crystal & symmetry & system & method & remark & result \\
\hline
3C-SiC & F-43m & Sc on Si's site, 3C polytype, charge 0, spin 1/2, about C3v symmetry, nucleus: Si with 4 C at 1.88 to 1.89 Å, 3.57 Å from the atom with the most spin, mean of 3 alike & PBEsol on HSE06 geometries & - & net spin on the atom (in its Voronoi cell) 0.001 electrons \\
zinc-blende indium phosphide & - & substitutional bismuth on the indium site (Bi$_{\mathrm{In}}$), charge 0, atom: In with 4 P at 2.54 to 2.56 Å, 4.2 Å from the defect & PBEsol ΔSCF on r2SCAN geometries & such values missed their lab check, which had only other elements; one k-point can split like atoms by about 0.3 eV & core-level In 3d binding-energy shift (relative to the perfect crystal) -0.01 eV \\
amorphous In-Zn oxide (In:Zn = 1:3) & - & Zn atom (neighbours O at 1.94, 2.02 and 2.06 Å; H at 1.74 Å; nearest metal Zn at 2.75 Å; 1.74 Å from the defect) at an O vacancy holding one H (charge -1; as H on metal; the missing O was bonded to 1 In and 3 Zn; nearest metals Zn at 1.9 Å, Zn at 2.1 Å, Zn at 2.1 Å, In at 2.2 Å and Zn at 3.1 Å) & HSE06 on r2SCAN geometries & such values missed their lab check; a learned potential made the glass; it may ionize in a larger cell; metals trap two of the electrons, and in HSE06 such forms are almost never as stable as charge +1 & quadrupole coupling C_Q of ⁶⁷Zn -18.6 MHz; field-gradient asymmetry η 0.27 \\
CH$_3$CHCH$_2$* on Al/Co-terminated CoAl(110) precovered with 6.6 AlCl/nm² & - & periodic surface cell of 0.91 square nanometres & rev-vdW-DF2 & this method missed its lab check on clean surfaces & adsorption energy (negative if bound) -0.50 eV; change in adsorption energy from the clean surface (positive if weaker) 0.89 eV \\
gaseous Zn(allyl)Cl & - & name: (allyl)chlorozinc & G0W0@ωB97X-D3(BJ)//ωB97X-D3(BJ) & not checked against measurements & binding energy of occupied level 2 (counted from the highest, with levels of like energy grouped) 11.4 eV; binding energy of occupied level 3 (counted from the highest, with levels of like energy grouped) 11.9 eV; binding energy of occupied level 4 (counted from the highest, with levels of like energy grouped) 12.8 eV; binding energy of occupied level 5 (counted from the highest, with levels of like energy grouped) 13.1 eV; binding energy of occupied level 6 (counted from the highest, with levels of like energy grouped) 13.7 eV; binding energy of occupied level 7 (counted from the highest, with levels of like energy grouped) 14.8 eV \\
non-crystalline In–Ga–Zn oxide with [In]:[Ga]:[Zn] = 1:3:6 & - & Ga atom (bonded to 4 O; 3.74 Å from the defect) at an O vacancy holding one H (charge +1; as H on metal; the missing O was bonded to 2 Ga and 2 Zn; nearest metals Zn at 1.8 Å, Ga at 1.9 Å, Ga at 2.4 Å, Zn at 2.4 Å and Ga at 3.5 Å) & r²SCAN & not checked against measurements; a learned potential made the glass; without the cell's charged background, about 0.2 eV higher per unit of positive charge; with the core hole its sign may differ & initial-state Ga 1s binding-energy shift (relative to its element's mean in the defect-free film) 0.39 eV; initial-state Ga 1s binding-energy shift (relative to the same atom without the defect) 0.04 eV \\
reaction Co(tmeda)* → Co* + tmeda* on Co/Si-terminated CoSi2(110) & - & tmeda: tetramethylethylenediamine & rev-vdW-DF2 & this method missed its lab check; the saddle is mainly another motion than the bond's breaking & activation barrier from the adsorbed reactant 0.48 eV \\
clean Al(111) & - & ordered monolayer of the thiol C12H10S (R-SH → RS* + ½ H2, R = biphenyl-4-yl), 1-molecule cell, 3.63 molecules/nm² & r2SCAN+rVV10 on rev-vdW-DF2 geometries & this kind of calculation missed its lab check; such changes were mostly too negative; a thicker slab binds a little more weakly & change in work function on coating -0.66 eV \\